Simulation summary

La$_{2}$Pt$_{8}$NiPd (P6/mmm) by PBEsol -> density of states within about 0.4 eV of the Fermi level 0.724 states/eV per atom, shear modulus (Hill average) 81.08 GPa, Young's modulus (Hill average) 213.7 GPa, highest zone-centre vibration of the computed cell 300.7 cm⁻¹, energy relative to the P-6m2 order -15.49 meV/atom, Poisson's ratio (Hill average) 0.318
Ca$_{2}$YO$_{3}$ (P$\bar{3}$m1) by TM -> volume 14 Å³/atom